Calculated properties

DFT-r2SCAN predicts that an O atom (bonded to 3 Ga; 2.31 Å from the defect) at interstitial H (charge -1; as H on metal; nearest metals Ga at 1.6 Å, Ga at 1.9 Å, Ga at 2.8 Å, Ga at 2.9 Å and Ga at 2.9 Å) in a-Ga2O3 (remark: such values missed their lab check; a learned potential made the glass; usually not the lowest form at this charge) has an electric quadrupole coupling constant C_Q of the O-17 nucleus of 4.60 MHz and an EFG asymmetry parameter η of 0.29. r2SCAN+rVV10//rev-vdW-DF2 gives the reaction NiCl2* + H* → NiCl* + HCl* on Ni-terminated δ-Ni2Si(100) (axes b < a < c) (remark: the same calculation in rev-vdW-DF2 missed its lab check; the saddle has no imaginary mode on a rigid slab) an activation energy E_a (reference: reactants adsorbed separately) of 1.25 eV. HSE06+D3(BJ) gives a vacant O site near the amorphous HfO2/monolayer WSe2 interface (6.3 Å into the amorphous HfO2 from interface 2, at a site bonded to 3 Hf) (remark: one site in one model; one charge is only metastable; the glass itself may hold the carrier; the defect moves or rebonds away from this site; not converged with the cell's size; a lower structure may be missing; this method missed its lab check) a thermodynamic charge transition level ε(+2/0) relative to the valence band maximum of monolayer WSe2 of 2.67 eV, a transition level below conduction band of monolayer WSe2 (+2/0) of -0.92 eV, an E_t − E_v (+2/0), a-HfO2 of 4.98 eV and a (+2/0) charge transition level below the CBM of amorphous HfO2 of 0.57 eV. DFT-r2SCAN gives an O atom (bonded to 1 In, 1 Ga and 1 Zn; 3.59 Å from the defect) at interstitial H (charge -1; as a hydroxyl; nearest metals Ga at 2.4 Å, Zn at 2.5 Å, In at 3.1 Å, Ga at 3.4 Å and Zn at 3.6 Å) in low-density amorphous InGaZnO4 (5.53 g/cm³) (remark: not checked against measurements; a learned potential made the glass; metals trap two of the electrons, and in HSE06 such forms are almost never as stable as charge +1; includes a lasting rearrangement of the glass; without the cell's charged background, about 0.2 eV higher per unit of positive charge; with the core hole its sign may differ) an initial-state O 1s core-level shift (CLS) from the mean O binding energy in the defect-free film of -0.21 eV and an initial-state O 1s core-level shift (CLS) from the same atom's binding energy in the pristine structure of 0.21 eV. rev-vdW-DF2//r2SCAN+rVV10 gives the reaction Mo(cht)(CO)3 → Mo(cht)(CO)2* + CO* (Mo(cht)(CO)3 = tricarbonyl(cycloheptatriene)molybdenum) at a full inhibitor layer of 3-hexyne (bound by hexyne → C6H9* + ½ H2; 3.4 per nm²) on bare W(110) (1.48 nm² cell) (remark: not checked against measurements; a product has no bond to the surface, and might desorb) an adsorbed-product state energy with respect to the isolated reactants of 1.23 eV. RPBE//rev-vdW-DF2 predicts that the reaction CH3NH2* → CH3NH* + H* on Rh(111) has a reaction barrier measured from the adsorbed reactant of 1.38 eV and a transition-state energy referenced to the vapour-phase reactant of 0.79 eV. PBE0-D3(BJ)//ωB97X-D3(BJ) gives the gas-phase dissociative ionization e⁻ + SnMe3(SiCl3) → SnMe3⁺ + SiCl3 + 2 e⁻ (remark: not checked against measurements) a minimum energy thermochemically required for the reaction at 0 K of 9.25 eV. PBE0-D3(BJ)//ωB97X-D3(BJ) gives the electron-attachment-induced fragmentation of vapor-phase CoOBr into CoBr⁻ and neutral O (remark: not checked against measurements; a ground state's spin is unsure) a minimum energy thermochemically required for the reaction at 0 K of 2.60 eV. B2GP-PLYP-D3(BJ)//ωB97X-D3(BJ) predicts that the gas-phase dissociative ionization e⁻ + GeEt3Cl → GeEt3⁺ + Cl + 2 e⁻ (remark: not checked against measurements) has a minimum energy thermochemically required for the reaction at 0 K of 10.54 eV. r2SCAN+rVV10 gives vacancy-compensated Lu-doped Pca2₁ ZrO2, Lu on 6.25% of cation sites and vacancies on 1.56% of O sites ((001) film at -2% biaxial strain, one quasi-random Zr30Lu2O63 cell, single domain, axis 1 the long one and 3 along the polarization as counted from fluorite) (remark: not checked against measurements; functionals disagree widely) a piezoelectric constant e33 of -0.83 C m⁻². rev-vdW-DF2 on r2SCAN+rVV10 geometries gives one triplet O2 molecule in OSG (SiCOH) with one methyl group per Si atom (modeled as Si22C22O33H66) (at one cell's lowest site, centred 2.47 Å from the nearest atom of the undisturbed glass, closest contact O to H 2.75 Å) (remark: not checked against measurements; the glass is a bond-switching model; the search can miss sites where the gas takes an electron or reacts) an incorporation energy relative to the isolated gas species (negative if bound) of -0.19 eV. HSE06-D3(BJ)//r2SCAN+rVV10 gives the etch step (*Si)SiF3 + F(g) → *Si• + SiF4(g) (F• breaking the last Si-Si back bond; once the site has reacted with 2 F2) on Si0.5Ge0.5(100)-(2×1), with one F on each dimer atom (at a site where one Si atom starts bonded to F at 1.56, F at 1.59, F at 1.60, Si at 2.34 Å, 1.22 nm² cell) (remark: this method missed its lab check on barriers; its electronic state is in doubt; no saddle was found; one random arrangement of the alloy; semilocal DFT tends to lower or remove radicals' barriers) an overall energy barrier, desorption included (largest energy rise from any state to any later state) of 0.49 eV. HSE06 + transition-state theory with a kT/h prefactor predicts that non-defect In-O bond near the interface of a-InGaZnO4 covered by a-SiO2 (1.8 Å into the amorphous InGaZnO4 from interface 1, total charge 0, reaction: among the atoms of In-O + HF, a step that breaks In-O, In-O, Zn-O, Zn-F, Zn-O and O-H and forms In-O, In-F, Zn-O, Zn-O and O-H) (remark: one path at one site in one model; a more direct path may be much lower; may include a change elsewhere in the stack; not checked against measurements) has an order of magnitude, log10(k/s⁻¹), of the forward rate with zero-point vibrational energy correction at 125 °C of 0.5, an order of magnitude, log10(k/s⁻¹), of the forward rate with zero-point vibrational energy correction at 400 °C of 5.8, a zero-point-corrected log10 of the reverse reaction rate in s⁻¹ at 125 °C of -1.2 and a zero-point-corrected log10 of the reverse reaction rate in s⁻¹ at 400 °C of 4.8. ωB97M-V//ωB97X-D3(BJ) predicts that the dissociative attachment process e + HfCl(OH) → Cl⁻ + Hf(OH) in the gas phase (remark: not checked against measurements; the spin-orbit correction may lower a closed shell slightly too much) has a minimum energy thermochemically required for the reaction at 0 K of 1.62 eV. HSE06 + Boltzmann transport with a constant relaxation time gives the Li-Rh-Ga compound LiRhGa2 (Fm-3m) (r2SCAN structure) (remark: the same calculation in r2SCAN missed its lab check on Hall coefficients for a constant mean free path) an initial slope dρ_H/dB of the ordinary Hall resistivity at 295 K (negative if electron-like) of 0.928 ×10⁻¹⁰ m³/C. scalar-relativistic r2SCAN gives an isolated neutral F–Cd atom pair (lowest electronic state found, spin-unrestricted) a ⟨S²⟩ at 0.2 Å of 0.76, a ⟨S²⟩ at 0.25 Å of 3.75, a ⟨S²⟩ at 0.3 Å of 3.75, a ⟨S²⟩ at 0.35 Å of 0.76, a ⟨S²⟩ at 0.4 Å of 0.76 and a ⟨S²⟩ at 0.45 Å of 0.76. a mean-field microkinetic model on r2SCAN+rVV10//rev-vdW-DF2 (worse than guessing on published processes) predicts that the CpRu(CO)2CH3/(CH3)3CNH2 thermal ALD process for Ru on Ru(0001) (doses: 10 Pa for 2 s then 100 Pa for 10 s, with 5 s purges) (remark: this model missed its lab check; the model has no sink for the precursor's carbon, so any that stays limits growth; no growth of Ru, with solid C favoured; that may be false, as this functional puts deposition too far uphill) has a net growth per cycle of ruthenium at a deposition temperature of 100 °C of 0.00 atoms/nm², a net growth per cycle of ruthenium at a deposition temperature of 200 °C of 0.00 atoms/nm², a net growth per cycle of ruthenium at a deposition temperature of 300 °C of 0.00 atoms/nm² and a net growth per cycle of ruthenium at a deposition temperature of 400 °C of 0.00 atoms/nm². DFT-r2SCAN predicts that dissolved Mn in NiAl (Pm-3m) (rich limits set by the pure elements or spontaneous vacancies, ignoring other compounds) (remark: this method missed its lab check; this route is in doubt) has a Q (V_Ni mechanism, equilibrium, Ni-rich, from the most stable site) of 5.59 eV and an activation energy for Ni-vacancy-mediated diffusion at equilibrium under Al-rich conditions, referenced to the most stable site of 2.78 eV. DFT-r2SCAN predicts that the point defect V_W⁰ in tungsten silicide (WSi2) (I4/mmm) (remark: not checked against measurements; may not be converged with the cell's size) has a formation energy relative to bulk W of 3.25 eV. HSE06 on r2SCAN+rVV10 geometries predicts that a free-standing (011) film of 3 cation layers cut from polar orthorhombic (Pca21) ZrO2 (polar axis c, bare, faces named by its polarization as cut) (remark: not checked against measurements; the film left that phase as it relaxed, and what it became depends on the search; the k-mesh can miss a band edge) has an ionization potential of the positively poled surface of 6.87 eV, an ionization potential of the negatively polarized surface of 8.31 eV, an electron affinity of the positive polar surface of 1.81 eV, an electron affinity of the negative polar surface of 3.25 eV and a computed electronic band gap (counting any surface states) of 5.06 eV. DFT (LDA) predicts that Gd/Ta co-doped tetragonal ZrO2 (P42/nmc) with 3.12% Gd and 3.12% Ta on the cation sites (stress-free, one quasi-random Zr30GdTaO64 cell) (remark: not checked against measurements) has a one third of the trace of the optical dielectric tensor of 5.59. r2SCAN-D4//PBE0-D3(BJ) predicts that the gas-phase reaction SnBr4 + H2S → SnBr3(SH) + HBr (remark: not checked against measurements) has an enthalpy of reaction at 298 K of 34.2 kJ/mol. LAK on r2SCAN geometries predicts that a Zn atom (neighbours O at 1.95, 2.00, 2.05 and 2.07 Å; nearest metal Zn at 2.74 Å; 3.98 Å from the defect) at an O vacancy (charge +1; the missing O was bonded to 4 Zn; nearest metals Zn at 1.8 Å, Zn at 2.1 Å, Zn at 2.3 Å, Zn at 2.5 Å and Zn at 3.4 Å) in a-GaZnO (Ga:Zn = 1:5) (remark: not checked against measurements; a learned potential made the glass; the isotropic part lacks core polarization; this form is never the stable one in HSE06) has a Fermi contact term a_iso for ⁶⁷Zn of 11.2 MHz, a ⁶⁷Zn hyperfine principal value (smallest in magnitude) of 10.6 MHz, an intermediate-magnitude principal component of the zinc-67 hyperfine interaction of 10.9 MHz and a principal ⁶⁷Zn hyperfine coupling constant of largest magnitude of 12.2 MHz. DFT-PBEsol predicts that wurtzite AlN co-doped with Sr (12.5% of cation sites) and Ge (12.5% of cation sites) (stress-free, one quasi-random Al36Sr6Ge6N48 cell) has a v_L along c at constant D of 8.83 km/s.